Computed values

When the bond-breaking step that turns adsorbed AlFI₂ into adsorbed AlFI plus iodine adatom on Al/Rh-terminated RhAl(110) is calculated with RPBE//rev-vdW-DF2 (remark: a bond is so stretched that an adsorbate may be little more than its pieces), the forward activation barrier from the adsorbed reactant is 0.14 eV.
When CH3CH(OH)CH2NCH2 adsorbed on Ni-terminated δ-Ni2Si(100) (axes b < a < c) is calculated with detailed balance with unit sticking on rev-vdW-DF2 (remark: this method missed its lab check on binding energies), the lg(k_des/s⁻¹) at T = 200 °C is -1.1, the lg(k_des/s⁻¹) at T = 300 °C is 2.2 and the lg(k_des/s⁻¹) at T = 400 °C is 4.5.
When the band of the O-H stretch of OH bonded to three Zn (2 modes per cell) at the reacting site before the step O-H* + SiMe3(NMe2) → O-SiMe3* + HNMe2 on hydroxylated w-ZnO(0001) with a bridging OH density of 5.6 nm⁻² (A_cell = 1.1 nm²) is calculated with PBEsol (remark: the slab has an unscreened polarization field), the mean bond distance of the stretching bonds is 0.971 Å.
When the reaction Ru(PhEt)(Et-chd·H)* + H2 → RuH(PhEt)* + Et-chd·H2 on a-Al₂O₃ substrate with 7.2 OH per nm² after the Ru(PhEt)(Et-chd) precursor has reacted with a surface O-H group to give bound O-Ru(PhEt)(Et-chd·H) (A = 1.11 nm², P = 10 Pa) is calculated with transition-state theory on optB88-vdW//r²SCAN+rVV10 (remark: not checked against measurements; a higher saddle may lie on the way; a lower path may exist; its electronic state is in doubt; one patch of a glass that a learned potential made; the slab has a lower form; with estimated vibrations), the lg(r_net / s⁻¹) per site, competing pathways excluded, T = 150 °C is -12.0, the lg(r_net / s⁻¹) per site, competing pathways excluded, T = 250 °C is -9.0, the lg(r_net / s⁻¹) per site, competing pathways excluded, T = 350 °C is -6.9 and the lg(r_net / s⁻¹) per site, competing pathways excluded, T = 450 °C is -5.4.
When the band of the Al-F stretch of F bonded to Al (3 modes per cell) on AlN(0001), with three F for every four top Al atoms (1.0 nm² cell) is calculated with PBEsol (remark: the slab has an unscreened polarization field), the mean bond distance of the stretching bonds is 1.682 Å.
We ran r2SCAN on the Al-terminated (100) surface of CsCl-type NiAl with one Ni adatom per supercell (surface area per cell: 131 Å²) (remark: not checked against measurements) and found that its fraction of reflected electrons with conserved in-plane wavevector is 0.74 and its fraction of electrons reflected into a different band is 0.03.
When polar orthorhombic (Pca21) HfO2 with In on 18.8% of the cation sites and compensating vacancies on 4.69% of the O sites (stress-free, one quasi-random Hf26In6O61 cell, uniform polarization reversal with oxygen crossing the cation planes, through Pbcm) is calculated with r²SCAN+rVV10, the mean anion displacement relative to the cations is 0.788 Å and the path-averaged effective charge of an anion is -1.99 e.
When gaseous HfCpF (name: (cyclopentadienyl)fluorohafnium) is calculated with CCSD(T)//ωB97X-D3(BJ) (remark: not checked against measurements; not a one-electron transition, so may not be a spectrum's first strong band), the vertical ionisation energy (VIE) is 6.78 eV.
We ran r2SCAN on an extra Cu atom in amorphous La2Hf2O7 (charge -1, Fermi level at mid-gap, mean over cells' lowest sites) (remark: not checked against measurements; a learned potential made the glass) and found that its dissolution energy relative to bulk Cu is 2.88 eV and its solution energy with a gas-phase Cu atom as reference is -1.02 eV.
We ran r²SCAN + Boltzmann transport on fcc Cu(100) with a flat, clean surface (primitive surface cell) (remark: this method missed its lab check) and found that its diffuse scattering fraction 1 - p (0 for specular scattering) is 0.005, its Δρ·d per surface, thick-film limit is 0.06 μΩ cm nm, its diffuse fraction (1 − p) for the unrelaxed atomic positions, 0 for mirror-like reflection is 0.004 and its resistivity size-effect coefficient per surface, Δρ × t, thick-film limit, diffuse limit (p = 0) is 11.41 μΩ cm nm.
When an O atom (neighbours Ga at 2.02 Å (which has 5 O), In at 2.05 Å (4 O), In at 2.10 Å (5 O); 2.67 Å from the defect) at an O vacancy (charge +1; the missing O was bonded to 4 In; nearest metals In at 1.9 Å, In at 2.1 Å, In at 2.3 Å, In at 2.5 Å and Ga at 3.4 Å) in amorphous In-Ga oxide (In:Ga = 2:1) is calculated with LAK on r²SCAN geometries (remark: a learned potential made the glass; it may ionize in a larger cell; this form is never the stable one in HSE06), the s contribution to the local spin moment in the PAW sphere is 0.007 electrons and the p spin population ρp inside the atom's PAW sphere is 0.071 electrons.
We ran r²SCAN+rVV10 on rescaled r²SCAN geometries on interstitial Cl in RuSi (Pm-3m) (P_HCl = P_H₂ = 1 bar, solid solution only, compounds not considered) (remark: not checked against measurements; the small cell strains the interstitial, raising its energy) and found that its base-10 logarithm of the solid solubility of chlorine at 100 °C in atoms per matrix atom is -137.2, its base-10 logarithm of the solid solubility of chlorine at 400 °C in atoms per matrix atom is -78.3 and its base-10 logarithm of the solid solubility of chlorine at 800 °C in atoms per matrix atom is -50.9.
We ran r²SCAN on HSE06 geometries on the vacancy-Ga pair (V_In–Ga_In) in bixbyite In₂O₃ (charge 0, spin 1/2, on the In site with 6 O at a mean 2.19 Å and the In site with 6 O at a mean 2.19 Å, about C1 symmetry, nucleus: O with 1 O at 1.31 Å and 2 In at 2.44 to 2.47 Å, 1.31 Å from the atom with the most spin) and found that its N↑ − N↓ in the atom's Voronoi cell is 0.452 electrons.
When monoclinic (P21/c) ZrO₂ with Al on 12.5% and Ge on 6.25% of cation sites and compensating vacancies on 3.12% of O sites (fully relaxed, single Zr₂₆Al₄Ge₂O₆₂ SQS) is calculated with r2SCAN (remark: not checked against measurements), the shortest axis of the pseudocubic unit cell is 5.115 Å, the intermediate pseudocubic lattice parameter is 5.122 Å and the longest edge of the pseudocubic cell is 5.319 Å.
When gaseous Ge(dmamp)2 (name: bis(1-dimethylamino-2-methyl-2-propoxo)germanium) is calculated with B2GP-PLYP-D3(BJ)//ωB97X-D3(BJ) (remark: not checked against measurements), the vertical ionisation energy (VIE) is 7.01 eV and the first adiabatic ionization energy is 6.22 eV.
We ran ωB97M-V//ωB97X-D3(BJ) on the ionizing collision of an electron with a free OsOF₄ molecule producing OsF₄ + O⁺ + 2e (remark: not checked against measurements; a ground state's spin is unsure) and found that its thermodynamic threshold energy at 0 K is 18.35 eV.